Task: estimate the MS-PBEl result for a neutral $\mathrm{Al_{Zn}}$ center in Al$_2$ZnPt$_5$ (Cmmm) (32 atoms per supercell, pure elements as reference) (remark: doubtful: it includes the strain energy of another functional's geometry).
Answer: ΔE$_f$ -1.27 eV

Q: What does DFT-r2SCAN give for the Cr$_2$YO$_6$(11-20) surface (P-31m) (9.8 Å slab)?
A: The maximum local spin moment is 1.806 Bohr magnetons.

Q: What does BEEF-vdW give for Sc$_{10}$Sb$_5$As$_3$Se$_2$ (Pm) (remark: doubtful: it includes the strain energy of another functional's geometry)?
A: The formation enthalpy is -1.15 eV/atom.

Q: What does DFT-HSE06 give for the InSc$_2$Mg(110) surface (Pmmm) (10.3 Å slab)?
A: The calculated band gap is 0.00 eV.